orthorhombic Sn₃GeSi₂ (space group C222) by PET-OMat-S (machine-learned potential) => K_0 48 GPa
tetragonal Ta₂V₂Si₄As₃P (space group I4mm) by PET-OMat-S (machine-learned potential) => K_0 159 GPa
PoSbBr (space group P3m1) by PET-MAD-S 1.6+D3(BJ) (machine-learned potential) => K_0 29 GPa
Ta2AlC MAX phase (space group P63/mmc) by PET-MAD-S 1.6 (machine-learned potential) => K_0 156 GPa [experiment: bulk modulus 251 GPa (MAX phase)]
monoclinic Al₃In₂N₂Sb₃ (space group Cm) by PET-OMat-S (machine-learned potential) => K_0 63 GPa
orthorhombic Ag₂SnGeTe₄ (space group Fmm2) by PET-OMat-S (machine-learned potential) => K_0 27 GPa
MgCd2Te3 (space group Cm), on the lattice of MgZn2Te3 by PET-MAD-S 1.6 (machine-learned potential) => K_0 69 GPa
trigonal Lu₃C₂ (lutetium carbide) (space group P3̄m1), at the lattice parameters of Sc₃C₂ by r2SCAN => K_0 109 GPa